According to GLLB-SC, Be2 Mg2 S1 Te3 [Pmm2, #25] has an electron effective mass of 0.39 m₀.

At the DFT (PBEsol) level, Li3PS4 [I-43m] (remark: without LO-TO splitting) shows a top zone-centre optical mode of 534 cm⁻¹.

According to DFT (PBEsol), Ag1 Na1 S1 [Cmme, #67] has a frequency of the lowest Γ-point optical mode (negative values denote imaginary frequencies) of 34.27 cm⁻¹.

According to SOGGA11, B2 N1 P1 [I-42d, #122] has an isotropic aggregate VS of 8.287 km/s and a Debye temperature ΘD from the average sound velocity of 1334 K.

According to SevenNet-0 (machine-learned potential), Ge1 Hf1 N2 O1 [I4mm, #107] has a bulk elastic modulus of 136 GPa.

At the hybrid DFT (HSE06) level, Mn1 S8 Ta3 [R-3m, #166] shows a maximum site-projected spin moment of 4.228 Bohr magnetons.

At the rVV10 level, Hf3 Pt1 S3 Se5 [P3m1, #156] ((0001) biaxial strain, ε = -1%) shows a frequency of the lowest Γ-point optical mode (negative values denote imaginary frequencies) of 16.52 cm⁻¹.

According to rVV10, S4 Se6 Ti2 V3 [P3m1, #156] has a computed VBM–CBM gap of 0.00 eV.